Simulation summary

Calculations on olivine-type Ca₂SiS₄ with r²SCAN yield a magnetic moment of 0.00 μ_B/atom.
With r2SCAN+rVV10, we obtain for Pb₇BeI₁₆ in Cm, monoclinic a magnetic moment of 0.00 μ_B/atom.